formula & system & theory & remark & shift of the vacuum level from the unmodified surface (against the potential deep in the slab) [eV] \\
\hline
originally bare (1-102) face of alpha-Al2O3 with 6.6 oxygen atoms removed per square nanometer and 2 Cl put in place of each & 1.22 nm² surface cell & RPBE//r2SCAN+rVV10 & a rebuilt layer, which a real surface needn't reach & 2.31 \\
restructured bare β-Si3N4(0001) after 2 N → 3 O substitution at 5.3 nm⁻² & 1.50 nm² surface cell & r2SCAN+rVV10 & a rebuilt layer, which a real surface needn't reach; the slab may be too thin & 0.30 \\